Simulation summary

1. orthorhombic cesium lead tribromide, -2.4% uniaxial strain parallel to [010]: SOGGA11-X theoretical E_g (direct) 5.465 eV, 50th-percentile optical transition energy 8.987 eV
2. ScIn2AlGaN5 in Cm: SOGGA theoretical E_g (direct) 1.337 eV
3. intermetallic LiVPtCd in F-43m: HSE12+SOC theoretical E_g (direct) 0.714 eV, directional harmonic mean hole mass ⟨1/m_h*⟩⁻¹ 0.358 m_e
4. ordered Ga0.75Al0.25P0.5Sb0.25As0.25 in P1, at p = 4 GPa: ωB97X theoretical E_g (direct) 5.370 eV